DFT results

At the LDA level, FeTi2Si2 (C2/m) (-3% biaxial strain in the (001) plane) shows an atomic volume of 12.8 Å³ per atom.
At the PBEsol level, Sc2SO5 (P1, #1) (under 5 GPa) shows an atomic volume of 11.4 Å³ per atom.
According to HSE06, CdGa4Sb4Se (R3m) (-0.8% biaxial strain in the (0001) plane) has a calculated minimum vertical band gap of 0.808 eV, a strain energy per atom of 1.606 meV atom⁻¹ and a mean in-plane stress σ∥ (positive = tensile) of -0.986 GPa.
According to r2SCAN, CrNb4 (C2/m) has an average DOS within approximately ±0.2 eV of the Fermi level of 1.129 states/eV per atom.
According to TM, Ag2HgSiSe2Te2 (Cm, #8) (Cm site ordering, fraction of unlike pairs = 58%) (remark: doubtful: it includes the strain energy of another functional's geometry) has a formation energy of -0.08 eV per atom.
According to r2SCAN+D3(BJ), C10H8Br2Cl2N2Pt (P-1, #2) (under 2 GPa) has a min. optical phonon freq. at Γ (imag. as negative) of 47.75 1/cm.
At the r2SCAN level, FePd3Pt5 (Imm2, #44) (opposite spins on successive (001) layers) shows a net spin moment of 0.00 μB/atom.
According to PBEsol, Ba2HfGeO6 (P4/mmm, #123) (ε_[100] = +1%, uniaxial) has a strain energy per atom of 1.066 meV atom⁻¹ and a uniaxial normal stress (compression negative) of 2.557 GPa.
According to r2SCAN, Ti2Sn (P63/mmc, #194) (-1.2% biaxial strain parallel to (10-10)) has an average DOS within approximately ±0.2 eV of the Fermi level of 0.460 states/eV per atom, a strain energy per atom of 4.086 meV atom⁻¹ and a mean in-plane stress σ∥ (positive = tensile) of -3.052 GPa.
At the HSE06 level, Ni5S (C2/m, #12) (remark: doubtful: a missing or small moment may come from starting with too little spin, or none) shows an atomic volume of 10.7 Å³ per atom.
At the HSE06 level, K2PdF3Br (Amm2) shows a calculated minimum vertical band gap of 2.643 eV.
According to PET-MAD-S 1.6 (machine-learned potential), BaSrHfS4 (Cmmm, #65) (+1% biaxial strain parallel to (001)) has an atomic volume of 27.0 Å³ per atom.
At the r2SCAN level, SrBaO4 (C2/m) shows a calculated energy gap of 2.98 eV.
According to PET-MAD-S 1.6 (machine-learned potential), CuTeAsSe (R3m) (remark: without LO-TO splitting) has a highest Γ-point phonon frequency of 212 1/cm.
At the PET-OMat-S (machine-learned potential) level, YAlSi2 (P-3m1) shows a shear modulus (VRH average) of 38.60 GPa, a VRH-averaged elastic modulus E of 99.69 GPa, a single-crystal elastic constant C11 of 130.6 GPa, a single-crystal elastic constant C12 of 67.40 GPa, a single-crystal elastic constant C13 of 49.83 GPa and a single-crystal elastic constant C33 of 123.7 GPa.
According to OFR2, Rb2KNb3O9 (P3m1, #156) has an atomic volume of 13.3 Å³ per atom.
At the PBEsol level, Ba2PtCuSb2 (P-6m2) (+3% biaxial strain in the (0001) plane) shows an atomic volume of 29.7 Å³ per atom.
According to r2SCAN, Sc6RuTe2 (P-62m, #189) (ε_[1-100] = -1.5%, uniaxial) has a calculated energy gap of 0.00 eV.
At the r2SCAN+D3(BJ) level, C4H12Br4CuN2 (C2/c, #15) shows a net spin moment of 0.04 μB/atom.
At the optPBE-vdW level, Be4OsGe (F-43m) shows an average DOS within approximately ±0.2 eV of the Fermi level of 0.181 states/eV per atom.
At the MVS level, Gd2ScO2 (I4/mmm) shows a calculated energy gap of 0.00 eV.
According to r2SCAN+D3(BJ), SrClI (C2/m, #12) (remark: doubtful) has an electron effective mass of 0.85 m_e.
At the r2SCAN level, CsAuMnTe2 (Cmme) (spins parallel) shows a net spin moment of 1.00 μB/atom.
According to PET-OMAD-S (machine-learned potential), Na2InGaTe4 (I-42m) has a single-crystal elastic constant C11 of 28.71 GPa, a single-crystal elastic constant C12 of 25.71 GPa, a single-crystal elastic constant C13 of 18.23 GPa, a single-crystal elastic constant C33 of 41.17 GPa and a single-crystal elastic constant C44 of -0.32 GPa.